Calculated properties

- pristine Al(111), ordered monolayer of the phosphonic acid C8H19O3P (R-PO(OH)2 → RPO3* + H2, R = octyl), molecules packed at 4.84 per nm², 1 to a cell: BEEF-vdW on rev-vdW-DF2 geometries (remark: not checked against measurements) substrate work function before coating 4.32 eV